Relaxed structures from a DFT study of interstitial H at the As core of the 90° Shockley partial in AlAs (F-43m)

They can include metastable forms and reference structures, such as a clean host or a free molecule. Learned potentials proposed many of the starting structures, and made any amorphous part.

The defect in the dipole's cell (Al288As288H, charge +3), relaxed in r2SCAN:
577
Lattice="19.6482 -19.728 0.0167 22.0094 19.728 -0.0284 0 0 16.0645" pbc="T T T"
As 20.428 -16.864 0.038
Al 22.701 -16.005 0.047
As 15.678 -13.59 0.023
As 22.613 -13.555 0.026
Al 17.995 -12.757 0.021
Al 24.881 -12.667 0.023
As 10.992 -10.3 0.031
As 24.874 -10.234 0.004
Al 13.33 -9.484 0.008
Al 29.503 -6.254 0.001
Al 8.687 -6.086 0.026
As 36.284 -3.779 0
As 8.703 -3.56 0.036
Al 3.849 -2.875 0.036
As 35.462 2.821 0.014
As 7.555 3.054 0.021
Al 37.787 3.677 0.007
As 30.644 6.089 0.026
Al 32.983 6.929 0.012
Al 25.966 6.983 -0.008
As 19.054 9.426 -0.011
As 26.019 9.458 -0.005
Al 14.46 10.245 0.01
Al 21.363 10.266 -0.013
Al 28.351 10.286 0.012
As 21.34 12.729 -0.009
As 28.365 12.779 0.003
Al 16.725 13.502 -0.009
Al 23.65 13.553 -0.007
As 23.553 16.018 -0.008
Al 18.898 16.828 -0.012
Al 31.793 -2.961 0.118
As 3.499 -0.417 0.133
Al 1.135 0.418 0.051
Al 7.545 0.668 0.146
Al 30.64 3.594 0.063
As 14.431 12.687 0.05
As 31.729 -0.594 0.278
As 12.319 -3.681 1.939
As 15.04 -0.434 1.864
As 21.994 -0.414 1.939
Al 17.403 0.402 1.921
Al 24.356 0.423 1.896
Al 10.952 0.642 1.882
As 16.977 -16.866 2.038
Al 19.275 -16.024 2.043
As 19.166 -13.57 2.03
As 26.044 -13.46 2.026
Al 14.471 -12.81 2.031
Al 21.462 -12.729 2.03
As 14.482 -10.328 2.018
As 21.442 -10.276 2.011
As 28.336 -10.227 1.994
Al 16.814 -9.49 2.011
Al 30.663 -9.489 1.997
Al 9.827 -9.441 2.037
Al 23.736 -9.423 2.009
As 30.661 -7.066 1.994
As 16.874 -7.02 1.993
As 23.773 -6.977 1.994
As 9.857 -6.932 2.034
Al 12.219 -6.164 1.982
Al 19.204 -6.182 1.991
Al 26.082 -6.17 1.992
As 5.106 -3.655 2.037
As 19.343 -3.719 1.974
As 26.165 -3.72 1.981
Al 35.179 -3.015 2.043
Al 14.713 -2.888 1.954
Al 21.676 -2.864 1.968
Al 28.474 -2.941 1.982
As 35.133 -0.563 2.007
As 28.7 -0.483 1.981
H 33.648 -0.267 1.96
Al 39.368 0.416 2.001
As 17.702 2.848 1.964
As 4.212 2.889 2.039
As 24.67 2.873 1.966
As 10.86 3.028 2.009
Al 34.194 3.531 2.038
Al 20.031 3.696 1.967
Al 27.053 3.657 1.975
Al 13.212 3.757 1.976
As 34.144 6.039 2.015
As 27.13 6.134 1.993
As 13.264 6.19 1.981
As 20.153 6.152 1.982
Al 29.481 6.932 2.035
Al 15.583 6.977 1.987
Al 22.474 6.993 1.986
Al 8.689 7.08 1.975
As 15.604 9.42 2.006
As 29.514 9.428 2.019
As 22.526 9.457 1.994
Al 17.908 10.246 1.996
Al 24.849 10.283 1.999
As 17.88 12.698 2.001
As 24.844 12.756 2.001
Al 20.173 13.539 1.999
Al 27.168 13.589 2.008
As 20.07 15.998 1.995
Al 22.358 16.834 2
As 22.05 19.291 2.017
Al 32.94 -6.211 2.083
Al 7.441 -2.81 2.06
Al 4.677 0.464 2.114
As 31.759 2.738 2.12
Al 6.426 3.846 2.054
As 32.878 -3.759 2.161
As 7.192 -0.325 2.296
Al 30.987 0.366 2.307
As 11.746 -0.453 3.864
As 18.496 -0.432 3.949
Al 14.063 0.412 3.917
Al 20.861 0.419 3.949
Al 27.618 0.413 3.923
As 15.687 -13.581 4.038
As 22.617 -13.555 4.039
Al 18.002 -12.752 4.036
Al 24.888 -12.676 4.035
As 10.99 -10.305 4.04
As 17.983 -10.293 4.02
As 24.873 -10.243 4.016
Al 13.326 -9.476 4.02
Al 20.296 -9.458 4.018
Al 27.18 -9.455 4.005
As 13.374 -6.992 4
As 20.343 -7.001 4.001
As 27.187 -7.028 3.998
Al 29.51 -6.321 3.998
Al 15.723 -6.186 3.994
Al 22.652 -6.153 4.001
Al 8.695 -6.066 4.047
As 29.5 -3.911 3.971
As 15.849 -3.715 3.97
As 22.771 -3.699 3.986
Al 3.853 -2.889 4.045
Al 11.186 -2.876 3.965
Al 18.211 -2.887 3.975
Al 25.088 -2.873 3.985
As 25.319 -0.419 3.973
As 38.327 -0.434 4.035
Al 1.167 0.422 4.033
Al 36.013 0.434 4.033
As 28.188 2.83 4.018
As 35.485 2.848 4.039
As 14.288 2.861 3.967
As 21.157 2.869 3.975
Al 16.603 3.693 3.973
Al 23.506 3.703 3.972
Al 37.809 3.691 4.017
Al 9.782 3.915 4.042
As 16.703 6.143 3.992
As 23.625 6.167 3.99
As 9.834 6.319 3.984
Al 32.98 6.922 4.021
Al 12.156 7.037 3.99
Al 19.017 6.973 3.99
Al 25.965 6.985 3.995
As 19.056 9.426 4
As 12.158 9.462 3.997
As 26.02 9.462 4.005
Al 14.47 10.238 4.014
Al 21.364 10.265 4.003
Al 28.353 10.293 4.017
As 14.454 12.674 4.042
As 21.342 12.726 4.006
As 28.372 12.79 4.015
Al 16.746 13.492 4.026
Al 23.651 13.55 4.009
As 23.555 16.013 4.009
Al 18.93 16.829 4.014
As 20.436 -16.862 4.051
Al 22.709 -16.004 4.062
As 36.326 -3.791 4.05
As 8.727 -3.528 4.066
As 3.523 -0.428 4.067
As 7.531 3.046 4.063
Al 30.619 3.586 4.115
As 30.636 6.08 4.068
Al 31.712 -3.014 4.205
Al 8.102 0.698 4.453
As 31.186 -0.602 4.713
Al 10.434 0.676 5.583
As 28.885 -0.615 5.748
As 34.87 -0.488 5.947
As 19.168 -13.573 6.047
Al 14.511 -12.76 6.045
Al 21.465 -12.732 6.047
As 14.499 -10.292 6.03
As 21.443 -10.279 6.028
As 28.334 -10.226 6.02
Al 16.826 -9.47 6.025
Al 30.657 -9.482 6.026
Al 9.829 -9.443 6.049
Al 23.739 -9.428 6.025
As 30.656 -7.053 6.027
As 16.877 -7.005 6.004
As 23.776 -6.983 6.009
As 9.861 -6.936 6.048
Al 12.222 -6.163 6.015
Al 19.206 -6.175 6.005
Al 26.088 -6.188 6.006
As 12.32 -3.68 5.997
As 19.337 -3.715 5.986
As 26.165 -3.744 5.994
Al 28.483 -3.031 5.969
Al 35.16 -2.951 6.029
Al 14.716 -2.902 5.986
Al 21.668 -2.862 5.992
As 15.046 -0.449 5.969
As 21.944 -0.41 5.979
Al 17.41 0.402 5.978
Al 24.273 0.447 5.981
Al 39.431 0.42 6.031
As 17.695 2.849 5.986
As 24.639 2.89 5.993
As 10.941 3.029 5.973
Al 20.029 3.694 5.988
Al 27.008 3.703 5.993
Al 13.236 3.776 5.969
Al 6.404 3.855 6.039
As 34.193 6.142 6.033
As 13.284 6.204 5.988
As 20.148 6.151 6
As 27.113 6.167 6.014
Al 15.593 6.99 6.002
Al 22.472 6.985 6.001
Al 29.465 6.962 6.049
Al 8.687 7.077 6.004
As 15.611 9.43 6.021
As 22.52 9.447 6.011
As 29.509 9.449 6.032
Al 17.919 10.235 6.014
Al 24.843 10.268 6.015
As 17.901 12.68 6.022
As 24.829 12.736 6.019
Al 20.187 13.538 6.02
Al 27.149 13.557 6.024
As 20.092 15.998 6.021
Al 22.379 16.84 6.025
As 22.127 19.305 6.043
As 16.979 -16.867 6.06
Al 19.28 -16.027 6.063
As 26.036 -13.451 6.053
Al 32.961 -6.28 6.074
As 32.927 -3.844 6.136
As 5.066 -3.702 6.056
Al 7.387 -2.856 6.085
Al 4.493 0.44 6.125
As 31.95 2.818 6.143
As 4.19 2.887 6.063
Al 34.286 3.676 6.061
As 6.806 -0.43 6.195
Al 32.619 0.433 6.413
As 11.346 -0.344 7.757
As 25.513 -0.404 7.908
Al 13.866 0.438 7.912
Al 27.909 0.422 7.858
Al 35.981 0.372 7.93
As 17.982 -10.291 8.036
As 24.891 -10.217 8.036
Al 13.329 -9.481 8.04
Al 20.296 -9.454 8.034
Al 27.199 -9.41 8.024
As 13.383 -7.004 8.019
As 20.347 -6.994 8.015
As 27.233 -6.97 8.018
Al 15.73 -6.194 8.015
Al 29.552 -6.203 8.029
Al 22.66 -6.146 8.014
As 36.306 -3.802 8.025
As 15.859 -3.729 7.993
As 22.792 -3.686 7.996
As 29.618 -3.744 8.015
Al 18.215 -2.895 7.996
Al 25.115 -2.851 7.991
Al 11.122 -2.831 7.983
As 18.521 -0.443 7.976
As 38.307 -0.447 8.017
Al 20.851 0.425 7.986
As 14.25 2.869 7.987
As 21.157 2.873 7.997
As 28.222 2.86 7.975
Al 16.587 3.683 7.995
Al 23.501 3.718 8.002
Al 37.802 3.683 8.043
Al 9.848 3.846 7.978
As 16.697 6.135 8.008
As 23.622 6.177 8.014
As 9.831 6.263 8.004
Al 32.981 6.941 8.04
Al 12.152 7.008 7.998
Al 19.013 6.968 8.012
Al 25.961 6.991 8.025
As 12.158 9.433 8.007
As 19.055 9.423 8.025
As 26.016 9.464 8.028
Al 14.467 10.227 8.035
Al 21.364 10.261 8.022
Al 28.349 10.29 8.041
As 21.344 12.724 8.03
As 28.365 12.782 8.034
Al 16.74 13.481 8.021
Al 23.654 13.549 8.031
As 23.561 16.014 8.036
Al 18.917 16.817 8.025
As 20.44 -16.859 8.078
Al 22.711 -15.997 8.083
As 15.681 -13.586 8.056
As 22.622 -13.546 8.06
Al 17.999 -12.753 8.053
Al 24.89 -12.653 8.056
As 10.989 -10.292 8.061
Al 8.686 -6.084 8.058
As 8.703 -3.559 8.069
Al 3.856 -2.877 8.076
Al 1.166 0.424 8.115
As 35.482 2.81 8.056
As 7.554 3.054 8.055
Al 30.629 3.619 8.093
As 30.64 6.105 8.054
As 14.444 12.666 8.073
Al 31.943 -3.022 8.209
As 3.521 -0.417 8.179
Al 7.546 0.668 8.182
As 32.497 -0.616 8.711
As 34.773 -0.626 9.813
As 28.808 -0.47 9.908
As 15.037 -0.432 9.898
Al 24.356 0.432 9.935
Al 10.949 0.639 9.916
As 14.483 -10.323 10.049
As 21.447 -10.271 10.042
As 28.331 -10.232 10.026
Al 16.815 -9.488 10.043
Al 30.656 -9.503 10.026
Al 23.743 -9.416 10.04
As 30.651 -7.081 10.025
As 16.875 -7.018 10.025
As 23.787 -6.968 10.023
Al 12.219 -6.161 10.015
Al 19.205 -6.18 10.022
Al 26.098 -6.159 10.021
As 12.318 -3.679 9.972
As 19.343 -3.717 10.005
As 26.193 -3.705 10.001
Al 35.165 -3.055 10.047
Al 14.712 -2.887 9.988
Al 21.677 -2.861 10
Al 28.507 -2.927 10.01
As 21.997 -0.411 9.971
Al 17.398 0.405 9.958
Al 39.347 0.413 10.045
As 17.7 2.851 9.998
As 24.666 2.88 9.997
As 10.861 3.026 10.041
Al 20.029 3.698 10.004
Al 27.046 3.67 10.012
Al 13.212 3.755 10.009
As 27.127 6.143 10.026
As 34.142 6.058 10.04
As 13.265 6.187 10.013
As 20.151 6.154 10.019
Al 15.584 6.972 10.019
Al 22.473 6.993 10.023
Al 8.687 7.076 10.007
As 15.605 9.413 10.039
As 29.513 9.439 10.049
As 22.526 9.456 10.032
Al 17.907 10.243 10.033
Al 24.849 10.282 10.036
As 17.878 12.696 10.043
As 24.846 12.754 10.039
Al 20.173 13.534 10.037
Al 27.17 13.587 10.043
As 20.068 15.993 10.038
Al 22.356 16.834 10.04
As 16.985 -16.865 10.072
Al 19.281 -16.02 10.078
As 19.168 -13.567 10.062
As 26.043 -13.46 10.059
Al 14.472 -12.803 10.062
Al 21.464 -12.725 10.062
Al 9.827 -9.435 10.069
As 9.857 -6.928 10.066
Al 32.948 -6.31 10.125
As 5.11 -3.657 10.075
Al 7.444 -2.811 10.096
As 31.749 2.776 10.143
As 4.215 2.888 10.075
Al 34.188 3.557 10.053
Al 6.427 3.846 10.088
Al 29.475 6.947 10.065
As 22.036 19.29 10.059
As 32.906 -3.885 10.244
Al 4.689 0.465 10.159
As 7.2 -0.325 10.334
Al 31.054 0.399 10.398
As 11.746 -0.453 11.899
Al 27.702 0.394 11.904
As 24.871 -10.244 12.049
Al 20.294 -9.46 12.048
Al 27.177 -9.457 12.039
As 13.376 -6.989 12.032
As 20.345 -7.001 12.03
As 27.184 -7.029 12.03
Al 29.506 -6.326 12.032
Al 15.725 -6.184 12.026
Al 22.656 -6.151 12.028
As 29.496 -3.915 12.001
As 15.851 -3.713 12.002
As 22.781 -3.696 12.01
Al 11.187 -2.876 11.999
Al 18.213 -2.885 12.008
Al 25.101 -2.867 12.006
As 18.5 -0.431 11.982
As 25.379 -0.415 11.978
As 38.146 -0.439 11.99
Al 14.062 0.412 11.951
Al 20.868 0.419 11.986
Al 35.749 0.391 11.97
As 28.197 2.827 12.037
As 35.453 2.838 12.043
As 14.288 2.862 12.001
As 21.159 2.869 12.009
Al 16.603 3.694 12.008
Al 23.509 3.702 12.011
Al 37.79 3.673 12.038
As 16.702 6.144 12.029
As 23.627 6.166 12.026
As 9.832 6.314 12.015
Al 12.154 7.031 12.022
Al 19.015 6.974 12.026
Al 25.967 6.982 12.035
As 19.054 9.428 12.038
As 12.155 9.454 12.027
As 26.021 9.459 12.041
Al 21.363 10.265 12.039
As 21.34 12.726 12.043
Al 23.649 13.549 12.044
As 23.553 16.012 12.045
Al 18.892 16.836 12.034
As 20.437 -16.862 12.084
Al 22.709 -16.004 12.096
As 15.675 -13.594 12.067
As 22.615 -13.555 12.071
Al 17.993 -12.759 12.066
Al 24.886 -12.676 12.068
As 10.991 -10.297 12.071
As 17.98 -10.298 12.051
Al 13.327 -9.472 12.053
Al 8.696 -6.067 12.082
As 36.287 -3.772 12.092
As 8.729 -3.529 12.101
Al 3.851 -2.89 12.08
As 3.515 -0.43 12.101
Al 1.157 0.421 12.068
As 7.531 3.043 12.096
Al 30.61 3.621 12.144
Al 9.782 3.911 12.075
As 30.633 6.105 12.094
Al 32.981 6.933 12.053
Al 14.472 10.213 12.057
Al 28.354 10.292 12.054
As 14.454 12.641 12.1
As 28.374 12.788 12.05
Al 16.729 13.502 12.058
Al 31.714 -3.035 12.231
Al 8.104 0.697 12.493
As 31.189 -0.618 12.664
Al 10.435 0.676 13.618
As 28.896 -0.63 13.77
As 16.879 -7.005 14.035
As 23.767 -6.988 14.04
Al 12.223 -6.164 14.049
Al 19.209 -6.175 14.035
Al 26.077 -6.192 14.037
As 12.322 -3.68 14.03
As 19.344 -3.714 14.016
As 26.149 -3.747 14.02
Al 28.47 -3.046 14.008
Al 14.718 -2.901 14.019
Al 21.678 -2.863 14.02
As 34.79 -0.477 14.003
As 15.049 -0.448 14.001
As 21.974 -0.412 14.002
Al 17.412 0.402 14.011
Al 24.318 0.434 14.004
Al 39.326 0.404 14.007
As 17.697 2.849 14.02
As 24.651 2.881 14.024
As 10.943 3.029 14.006
Al 20.031 3.693 14.022
Al 27.024 3.68 14.033
Al 13.237 3.777 14.003
As 20.149 6.15 14.033
As 13.283 6.205 14.022
As 27.121 6.151 14.048
Al 15.593 6.989 14.041
Al 22.474 6.983 14.036
Al 8.685 7.071 14.035
As 22.521 9.445 14.045
Al 17.914 10.246 14.047
Al 24.844 10.266 14.05
Al 20.175 13.548 14.048
As 20.069 16.011 14.042
Al 22.359 16.845 14.048
As 22.056 19.306 14.044
As 16.958 -16.874 14.079
Al 19.265 -16.036 14.089
As 19.158 -13.58 14.077
As 26.033 -13.455 14.085
Al 14.51 -12.761 14.076
Al 21.456 -12.738 14.078
As 14.5 -10.292 14.062
As 21.436 -10.284 14.06
As 28.328 -10.235 14.052
Al 16.827 -9.47 14.056
Al 30.651 -9.491 14.056
Al 9.831 -9.445 14.085
Al 23.732 -9.433 14.057
As 30.64 -7.066 14.062
As 9.863 -6.938 14.082
Al 32.94 -6.281 14.112
As 5.066 -3.704 14.089
Al 7.386 -2.858 14.118
Al 35.103 -2.935 14.079
As 31.934 2.847 14.142
As 4.189 2.885 14.095
Al 34.265 3.679 14.076
Al 6.402 3.853 14.071
As 34.193 6.145 14.06
Al 29.468 6.959 14.09
As 15.61 9.427 14.068
As 29.51 9.447 14.068
As 17.888 12.694 14.056
As 24.829 12.734 14.052
Al 27.15 13.555 14.057
As 32.884 -3.854 14.182
As 6.8 -0.433 14.227
Al 4.489 0.438 14.154
Al 32.517 0.45 14.399
As 11.348 -0.344 15.79
As 25.534 -0.412 15.947
Al 13.868 0.439 15.944
Al 27.969 0.382 15.91
As 20.344 -6.997 16.048
Al 15.731 -6.195 16.046
Al 22.656 -6.148 16.047
As 15.863 -3.73 16.025
As 22.79 -3.69 16.029
Al 18.22 -2.896 16.026
Al 25.113 -2.851 16.025
Al 11.122 -2.832 16.015
As 18.531 -0.445 16.004
As 38.284 -0.437 16.041
Al 20.866 0.419 16.009
Al 35.948 0.39 15.972
As 28.238 2.834 16.014
As 14.25 2.87 16.021
As 21.163 2.869 16.027
Al 16.588 3.682 16.029
Al 23.509 3.71 16.032
Al 9.848 3.847 16.01
As 16.697 6.134 16.044
As 23.626 6.171 16.045
As 9.831 6.264 16.036
Al 12.152 7.012 16.032
Al 19.013 6.97 16.042
As 12.156 9.438 16.041
As 17.979 -10.295 16.068
Al 20.293 -9.457 16.066
Al 27.179 -9.437 16.057
As 13.385 -7.006 16.051
As 27.191 -7.007 16.051
As 29.532 -3.831 16.053
